Calculated properties

Co2Pd2Pt [I4mm] by PET-OMat-S (machine-learned potential) → volume 13.7 Å³/atom
LiAg$_{2}$SbCl$_{6}$ [R3] by DFT (r2SCAN) → volume 23.8 Å³/atom
Pt$_{4}$In [Imma] by DFT-LDA (remark: doubtful) → density of states within about 0.2 eV of the Fermi level 0.600 states/eV per atom
wurtzite cadmium oxide [P6$_{3}$mc], [11$\bar{2}$0] axis strained uniaxially by -1% by AM05 → lowest optical phonon at the zone centre (negative if imaginary) 55.43 cm⁻¹
Hf$_{3}$RuRh$_{2}$ [P4/mmm] by hybrid DFT (HSE06) (remark: doubtful: it includes the strain energy of another functional's geometry) → formation energy -1.03 eV/atom
CrRh$_{2}$Te$_{4}$ [C2/m] by PBEsol+DMFT → largest lasting moment of a d shell in the paramagnet 3.513 μB, largest instantaneous moment of a d shell 3.726 μB
MoMn$_{2}$B$_{4}$ [Immm] by DFT (r2SCAN) → formation energy -0.45 eV/atom
Ba2MnO3 [P-3m1], at 16 GPa by hybrid DFT (HSE06) → magnetic moment 0.83 μB/atom
Ti$_{6}$Ga$_{2}$Se [Fm$\bar{3}$m] by DFT (r2SCAN) (remark: doubtful: the gap is so narrow that the bands may be inverted) → hole mass (harmonic mean over directions) 0.548 m_e
RbTiSe2 [C2/c] by hybrid DFT (HSE06) → magnetic moment 0.25 μB/atom
PbSiCl$_{6}$ [Fm$\bar{3}$m] by HSEsol+SOC → electron effective mass 0.37 m_e
CoFe$_{2}$Ni$_{9}$ [P4/mmm] by MACE-MPA-0 (machine-learned potential) → volume 11.1 Å³/atom
Cd$_{4}$Pd$_{6}$SnPb [C2/m] by PET-OMat-S (machine-learned potential) → volume 18.3 Å³/atom
Pd$_{5}$PbAs [P4/mmm], under biaxial strain of -1.6% in the (001) plane by DFT (r2SCAN) → strain normal to the (001) plane 1.988 %
SrCa$_{3}$Au$_{4}$ [P3m1] by DFT (r2SCAN) → formation energy -0.60 eV/atom
PbHgZn2Te2Se2 [P1] by DFT (PBEsol) (remark: doubtful) → hole mass (harmonic mean over directions) 0.630 m_e
Cs2KYBr6 [#123], P4/mmm order with 67% unlike pairs by hybrid DFT (HSE06) → volume 41.8 Å³/atom
CrAs$_{2}$Se$_{6}$ [R3], under biaxial strain of +2.4% in the (0001) plane by DFT-LDA → calculated band gap 0.00 eV
LaZn2Si2N [Cmmm], on the lattice of LaMn2Si2N by DFT (r2SCAN) → density of states within about 0.4 eV of the Fermi level 0.386 states/eV per atom
BaCdH$_{4}$F$_{8}$ [F222], at the lattice parameters of SrCdH$_{4}$F$_{8}$ by hybrid DFT (HSE06) → calculated band gap 8.24 eV
MgLiP [P4/nmm] by DFT (PBEsol) → density of states within about 0.2 eV of the Fermi level 0.077 states/eV per atom, shear modulus (Hill average) 47.65 GPa, Young's modulus (Hill average) 113.1 GPa, elastic constant C11 142.5 GPa, elastic constant C12 14.98 GPa, elastic constant C13 28.29 GPa
Mg$_{4}$CuGa [I422], 4 GPa by DFT (PBEsol) → volume 17.7 Å³/atom
Ti6TeS [Pm] by PET-OMat-S (machine-learned potential) → transverse speed of sound in a polycrystal 2.825 km/s, elastic Debye temperature 367.6 K
YRuPO [P4/nmm], under biaxial strain of +0.5% in the (001) plane by LDA+SOC → density of states within about 0.2 eV of the Fermi level 0.307 states/eV per atom
Sr$_{5}$CaCd$_{4}$ [P4/mmm] by DFT (PBEsol) → formation energy -0.25 eV/atom
Mg2SeS [Pmc21] by hybrid DFT (HSE06) → volume 24.4 Å³/atom
Li2CdTe2 [P21/m], at 0.5 GPa by DFT (r2SCAN) → hole mass (harmonic mean over directions) 0.450 m_e
ZnInGaSe$_{3}$Te [P1] by DFT (r2SCAN) → electron effective mass 0.16 m_e
C$_{2}$I$_{4}$O$_{2}$Pt$_{2}$ [C2/c], under biaxial strain of -2.25% in the (001) plane by r2SCAN+D3(BJ) → lattice constant a 10.43 Å, lattice constant b 8.769 Å, lattice constant c 13.30 Å, density 5.576 g/cm³, mean distance to the nearest neighbour 1.879 Å, shortest distance from Pt to its first shell of neighbours 1.845 Å
SrRuTeO$_{6}$ [P312] by N12 → volume 14.0 Å³/atom
BiSF [P6$_{3}$mc] by DD-RSH-CAM → calculated smallest direct gap 2.834 eV
Y$_{2}$ScAlN$_{4}$ [Pmm2] by DFT (PBEsol) → volume 12.2 Å³/atom